Computed values

Task: estimate the DFT (PBEsol) result for the band of the symmetric Si-Cl stretch of Cl bonded to Si (mixed with the motion of the slab's own bonds; Si-Si stretch of Si bonded to three Cl and Si; one mode per cell) at the reacting site after the step SiHCl3(g) → SiCl3* + H* (at the two atoms of one dimer (bare Si and bare Si)) on bare Si(001)-2×1 (in-plane cell area of 2.4 nm²) (remark: the product may have lower forms; less sure, as it couples to atoms that were held).
Answer: harm. freq. 362 cm⁻¹